DFT results

Q: What does r2SCAN+rVV10 give for La8As4P3S [R-3m, No. 166]?
A: The ε2^inter(3 eV) is 7.6 and the ε2^inter(5 eV) is 7.4.

Q: What does r2SCAN give for Ir2TaTiCa [I-4m2, No. 119]?
A: The average Bader volume of Ca is 13.7 Å3, the average Bader volume of Ti is 10.8 Å3, the average Bader volume of Ta is 16.4 Å3 and the average Bader volume of Ir is 29.5 Å3.

Task: estimate the r2SCAN result for Nb5TiC6 [C2/m, No. 12].
Answer: mean Bader effective charge QB of Ti 1.77 e, mean Bader effective charge QB of Nb 1.86 e and mean Bader effective charge QB of C -1.84 e

Q: What does r2SCAN give for Ga2InNi [Cmcm, No. 63]?
A: The 3d-projected local density of states at the Fermi level per eV per nickel atom is 0.28, the 5s-projected local density of states at the Fermi level per eV per indium atom is 0.084, the 5p-projected local density of states at the Fermi level per eV per indium atom is 0.11, the 4s-projected local density of states at the Fermi level per eV per gallium atom is 0.047 and the 4p-projected local density of states at the Fermi level per eV per gallium atom is 0.22.